First-principles data

[r2SCAN+rVV10] SbCl2F5 [#2]: elastic stiffness C24 = 0.8 GPa, elastic stiffness C25 = 1.0 GPa, elastic stiffness C26 = 1.5 GPa, elastic stiffness C34 = -3.7 GPa, elastic stiffness C35 = 2.2 GPa, elastic stiffness C36 = -4.3 GPa
[r2SCAN] LiTlNd2Mo4O16 [C2/c]: elastic stiffness C44 = 16.4 GPa, elastic stiffness C55 = 20.2 GPa, elastic stiffness C66 = 31.5 GPa, elastic stiffness C15 = 7.9 GPa, elastic stiffness C25 = 4.8 GPa, elastic stiffness C35 = 17.3 GPa